## ZnSb (space group Imm2)
r2SCAN+rVV10 results
interband ε2 (3 eV): 10
interband ε2 (5 eV): 7.4

## PtAgAu (space group C2/m)
r2SCAN meta-GGA results
interband ε2 (0.5 eV): 48
interband ε2 (0.75 eV): 40
interband ε2 (1 eV): 29
interband ε2 (1.25 eV): 22
interband ε2 (1.5 eV): 21
interband ε2 (2 eV): 22

## LaHfGe (space group I4/mmm)
r2SCAN meta-GGA results
interband ε2 (0.5 eV): 27
interband ε2 (0.75 eV): 19
interband ε2 (1 eV): 16
interband ε2 (1.25 eV): 19
interband ε2 (1.5 eV): 20
interband ε2 (2 eV): 16

## Sc6Mg2ON (space group Fm-3m)
r2SCAN meta-GGA results
interband ε2 (0.5 eV): 24
interband ε2 (0.75 eV): 23
interband ε2 (1 eV): 19
interband ε2 (1.25 eV): 22
interband ε2 (1.5 eV): 20
interband ε2 (2 eV): 18

## CaYMgIn (space group F-43m)
r2SCAN meta-GGA results
interband ε2 (3 eV): 12
interband ε2 (5 eV): 3.7

## Ti6SnSb (space group Pm-3)
r2SCAN meta-GGA results
interband ε2 (0.5 eV): 44
interband ε2 (0.75 eV): 49
interband ε2 (1 eV): 36
interband ε2 (1.25 eV): 29
interband ε2 (1.5 eV): 28
interband ε2 (2 eV): 22

## ordered ScGa0.25Al0.75 (space group R-3m)
r2SCAN meta-GGA results
interband ε2 (3 eV): 15
interband ε2 (5 eV): 6.1

## CrNi6Cu (space group P4/mmm)
r2SCAN meta-GGA results
interband ε2 (3 eV): 14
interband ε2 (5 eV): 4.7

## PtIrS4 (space group C2/m)
r2SCAN+rVV10 results
interband ε2 (3 eV): 13
interband ε2 (5 eV): 6.1

## Ni2Au2In (space group P4/mbm)
r2SCAN meta-GGA results
interband ε2 (0.5 eV): 58
interband ε2 (0.75 eV): 47
interband ε2 (1 eV): 30
interband ε2 (1.25 eV): 29
interband ε2 (1.5 eV): 31
interband ε2 (2 eV): 20

## Cu11As3 (space group Amm2)
r2SCAN meta-GGA results
interband ε2 (3 eV): 14
interband ε2 (5 eV): 7.4

## CrRh4Ir (space group Cmmm)
r2SCAN meta-GGA results
interband ε2 (3 eV): 21
interband ε2 (5 eV): 5.0

## Y6SnS5 (space group C2/m)
r2SCAN meta-GGA results
interband ε2 (3 eV): 6.5
interband ε2 (5 eV): 4.5

## Mg2Ag7InSb2 (space group Cmmm)
r2SCAN meta-GGA results
interband ε2 (0.5 eV): 71
interband ε2 (0.75 eV): 75
interband ε2 (1 eV): 52
interband ε2 (1.25 eV): 32
interband ε2 (1.5 eV): 22
interband ε2 (2 eV): 19

## SrYRh2In4 (space group Amm2)
r2SCAN meta-GGA results
interband ε2 (3 eV): 13
interband ε2 (5 eV): 6.5

## SrSi2 (space group P4332)
r2SCAN meta-GGA results
interband ε2 (0.5 eV): 2.6
interband ε2 (0.75 eV): 3.0
interband ε2 (1 eV): 3.7
interband ε2 (1.25 eV): 3.7
interband ε2 (1.5 eV): 13
interband ε2 (2 eV): 24

## MgCu9Sb2 (space group R-3m)
r2SCAN meta-GGA results
interband ε2 (3 eV): 10
interband ε2 (5 eV): 6.2

## cubic NiP2 (space group Pa-3)
r2SCAN meta-GGA results
interband ε2 (0.5 eV): 0.85
interband ε2 (0.75 eV): 3.3
interband ε2 (1 eV): 9.3
interband ε2 (1.25 eV): 14
interband ε2 (1.5 eV): 22
interband ε2 (2 eV): 29

## LaGa4Al2 (space group Immm)
r2SCAN meta-GGA results
interband ε2 (0.5 eV): 24
interband ε2 (0.75 eV): 36
interband ε2 (1 eV): 42
interband ε2 (1.25 eV): 49
interband ε2 (1.5 eV): 34
interband ε2 (2 eV): 34

## Ag2Sn3Se6 (space group C2/m)
r2SCAN meta-GGA results
interband ε2 (0.5 eV): 21
interband ε2 (0.75 eV): 7.2
interband ε2 (1 eV): 3.6
interband ε2 (1.25 eV): 3.3
interband ε2 (1.5 eV): 4.1
interband ε2 (2 eV): 12

## CoPd5P (space group P4/mmm)
r2SCAN meta-GGA results
interband ε2 (3 eV): 14
interband ε2 (5 eV): 4.9

## YMg4Pt15 (space group P4/mmm)
r2SCAN meta-GGA results
interband ε2 (0.5 eV): 74
interband ε2 (0.75 eV): 39
interband ε2 (1 eV): 34
interband ε2 (1.25 eV): 30
interband ε2 (1.5 eV): 26
interband ε2 (2 eV): 26

## Zr9W4Ni (space group P63/mmc)
r2SCAN meta-GGA results
interband ε2 (3 eV): 18
interband ε2 (5 eV): 9.8

## Ni3CuBe2 (space group P4/mmm)
r2SCAN meta-GGA results
interband ε2 (3 eV): 9.7
interband ε2 (5 eV): 6.2